First-principles data

Mo2CrMn3 in #166 was studied in PBEsol, where its minimum optical phonon frequency ω_min at the Γ point (imaginary modes negative) equals 142.6 cm-1.